Computed values

crystal, symmetry, system, theory, remark, result
tetragonal cesium indium chloride (CsInCl4), "P42/nmc, No. 137", under 4 GPa pressure, PBE, doubtful, hole mass (harmonic mean over directions) 1.159 m_e
tetragonal gallium aluminum arsenide (Ga2AlAs3), "I-4m2, No. 119", -, rSCAN, -, hole mass (harmonic mean over directions) 0.166 m_e
Li2TaSbO6, R3, -, PBEsol, -, hole mass (harmonic mean over directions) 2.031 m_e; shear modulus (Hill average) 104.8 GPa; Young's modulus (Hill average) 252.7 GPa; elastic constant C11 260.8 GPa; elastic constant C12 49.06 GPa
monoclinic ordered Hg0.5Zn0.5S0.625Se0.375, "Cm, No. 8", -, PBEsol, doubtful: the gap is so narrow that the bands may be inverted, hole mass (harmonic mean over directions) 0.118 m_e
platinum selenide (PtSe2), -, "2D form, uniaxially strained in-plane by +0.5%, normal to a shortest lattice vector", LAK, -, "hole mass (harmonic mean over directions) 2.751 m_e; energy relative to the unstrained cell 0.228 meV/atom; uniaxial stress, positive in tension 0.378 N/m"
rhombohedral MgPbSeTe, "R3m, No. 160", -, PBE, -, hole mass (harmonic mean over directions) 0.271 m_e; shear modulus (Hill average) 23.34 GPa; Young's modulus (Hill average) 59.80 GPa; elastic constant C11 75.06 GPa; elastic constant C12 30.09 GPa
rhombohedral yttrium scandium aluminum oxide (Y2ScAlO6), "R-3, No. 148", -, WC, -, hole mass (harmonic mean over directions) 0.983 m_e
orthorhombic AlBN2, "Pmm2, No. 25", under 4 GPa pressure, r²SCAN+D3(BJ), doubtful, hole mass (harmonic mean over directions) 1.097 m_e
monoclinic scandium aluminum oxide (Sc3AlO6), "Cm, No. 8", -, PBE, -, hole mass (harmonic mean over directions) 2.529 m_e
tetragonal indium gallium phosphide (InGa2P3), "I-4m2, No. 119", uniaxial [100] strain of -1.2%, r2SCAN, -, "hole mass (harmonic mean over directions) 0.225 m_e; energy relative to the unstrained cell 1.265 meV/atom; uniaxial stress, positive in tension -1.545 GPa"
monoclinic ordered Ge0.4Si0.6O2, "C2, No. 5", -, PBE, -, hole mass (harmonic mean over directions) 2.354 m_e
monoclinic ordered Si0.5Ge2.5N4, "Pm, No. 6", "biaxial ε_∥ = -0.75%, (010) plane", LDA, -, hole mass (harmonic mean over directions) 1.249 m_e
orthorhombic ordered W0.25Mo0.75S2, "Imm2, No. 44", "biaxial ε_∥ = +1.6%, (010) plane", GFN1-xTB (tight binding), doubtful: it relaxed to a cell whose proportions differ from the given one's by over 8%, "hole mass (harmonic mean over directions) 0.879 m_e; energy relative to the unstrained cell 5.471 meV/atom; mean in-plane stress, positive in tension 3.044 GPa"
rhombohedral lanthanum lutetium aluminum oxide (LaLuAl2O6), "R32, No. 155", -, PBE, -, hole mass (harmonic mean over directions) 0.943 m_e
monoclinic ordered AlP0.25As0.75, "Cc, No. 9", -, PBE, -, hole mass (harmonic mean over directions) 0.255 m_e; highest zone-centre vibration of the computed cell 401.0 cm⁻¹; energy relative to the Cm order with 42% unlike pairs 0.006 meV/atom
rhombohedral gallium aluminum oxide (GaAlO3), "R3m, No. 160", "biaxial ε_∥ = +1%, (0001) plane", TPSS, -, "hole mass (harmonic mean over directions) 0.734 m_e; energy relative to the unstrained cell 2.732 meV/atom; mean in-plane stress, positive in tension 4.841 GPa"
trigonal lanthanum yttrium oxide (LaYO3), "P3m1, No. 156", "biaxial ε_∥ = +4.5%, (10-10) plane", PBE, -, "hole mass (harmonic mean over directions) 1.829 m_e; energy relative to the unstrained cell 10.93 meV/atom; mean in-plane stress, positive in tension 2.484 GPa"
orthorhombic potassium bismuth hafnium oxide (KBiHf2O6), "Amm2, No. 38", -, PBEsol, -, hole mass (harmonic mean over directions) 1.760 m_e
trigonal lead cadmium telluride (PbCdTe2), "P3m1, No. 156", -, WC, -, hole mass (harmonic mean over directions) 0.424 m_e
tetragonal ordered Ba0.5Ca0.5HfO3, "P4/mmm, No. 123", in the unit cell of BaSrHf2O6, mBJ, doubtful, hole mass (harmonic mean over directions) 1.528 m_e
trigonal TiSi2C3, "P3m1, No. 156", -, GLLB-SC, -, hole mass (harmonic mean over directions) 0.760 m_e
KLaHf2O6, Amm2, -, SCAN, -, hole mass (harmonic mean over directions) 1.372 m_e
cubic cesium rubidium zirconium chloride (CsRbZrCl6), "F-43m, No. 216", -, PBEsol, doubtful, hole mass (harmonic mean over directions) 1.681 m_e
Sn3HfZr2O9, Cmmm, -, PBEsol, -, hole mass (harmonic mean over directions) 0.395 m_e